{"compound": "NpPbNa2O6", "space_group": "No. 14", "method": "r2SCAN", "mean Bader charge on sodium atoms [e]": 0.89, "mean Bader charge on lead atoms [e]": 2.18, "mean Bader charge on neptunium atoms [e]": 2.82, "mean Bader charge on oxygen atoms [e]": -1.13}
{"compound": "MgAgF3", "space_group": "No. 62", "method": "r2SCAN", "mean Bader charge on silver atoms [e]": 0.79, "mean Bader charge on magnesium atoms [e]": 1.79, "mean Bader charge on fluorine atoms [e]": -0.86}
{"compound": "Ga2Zn2ScLa", "space_group": "No. 164", "method": "r2SCAN", "mean Bader charge on lanthanum atoms [e]": 1.39, "mean Bader charge on scandium atoms [e]": 1.49, "mean Bader charge on zinc atoms [e]": -0.53, "mean Bader charge on gallium atoms [e]": -0.91}
{"compound": "FeNi3Se4", "space_group": "No. 215", "method": "r2SCAN", "mean Bader charge on nickel atoms [e]": 0.40, "mean Bader charge on iron atoms [e]": 0.76, "mean Bader charge on selenium atoms [e]": -0.49}
{"compound": "C6H13N15O5", "space_group": "No. 2", "method": "r2SCAN+rVV10", "mean Bader charge on carbon atoms [e]": 1.38, "mean Bader charge on hydrogen atoms [e]": 0.48, "mean Bader charge on oxygen atoms [e]": -0.70, "mean Bader charge on nitrogen atoms [e]": -0.74}
{"compound": "Eu5Cd2Sb5F", "space_group": "Cmcm", "method": "r2SCAN+rVV10", "mean Bader charge on europium atoms [e]": 1.37, "mean Bader charge on cadmium atoms [e]": 0.11, "mean Bader charge on antimony atoms [e]": -1.23, "mean Bader charge on fluorine atoms [e]": -0.87}
{"compound": "AlCa2GeP", "space_group": "No. 11", "method": "r2SCAN", "mean Bader charge on calcium atoms [e]": 1.42, "mean Bader charge on aluminum atoms [e]": 1.69, "mean Bader charge on germanium atoms [e]": -2.41, "mean Bader charge on phosphorus atoms [e]": -2.12}
{"compound": "NpRb2Cl8", "space_group": "No. 12", "method": "r2SCAN+U", "mean Bader charge on rubidium atoms [e]": 0.90, "mean Bader charge on neptunium atoms [e]": 2.37, "mean Bader charge on chlorine atoms [e]": -0.52}
{"compound": "Zn3Ir2La3", "space_group": "No. 63", "method": "r2SCAN", "mean Bader charge on lanthanum atoms [e]": 1.37, "mean Bader charge on iridium atoms [e]": -1.59, "mean Bader charge on zinc atoms [e]": -0.31}
{"compound": "MgCrAu6", "space_group": "P4/mmm", "method": "r2SCAN", "mean Bader charge on magnesium atoms [e]": 1.65, "mean Bader charge on chromium atoms [e]": 0.99, "mean Bader charge on gold atoms [e]": -0.44}
{"compound": "TiV4Ru5", "space_group": "P4/mmm", "method": "r2SCAN", "mean Bader charge on titanium atoms [e]": 1.44, "mean Bader charge on vanadium atoms [e]": 1.11, "mean Bader charge on ruthenium atoms [e]": -1.18}
{"compound": "Cu6MgOF11", "space_group": "P1", "method": "r2SCAN+U", "mean Bader charge on copper atoms [e]": 1.29, "mean Bader charge on magnesium atoms [e]": 1.79, "mean Bader charge on oxygen atoms [e]": -1.13, "mean Bader charge on fluorine atoms [e]": -0.77}